| compound | symmetry | case | method | remark | net spin on all the Ga atoms [electrons] | net spin on all the In atoms [electrons] | net spin on all the O atoms [electrons] | net spin on all the Zn atoms [electrons] |
|---|---|---|---|---|---|---|---|---|
| InGaZnO4 (indium gallium zinc oxide) | P2/m, #10 | Ga interstitial, Ga/Zn row ordering, q = +2, S = 1/2, near-Cs symmetry | DFT-HSE06 | this charge is never the stable one | 0.18 | 0.23 | 0.57 | 0.02 |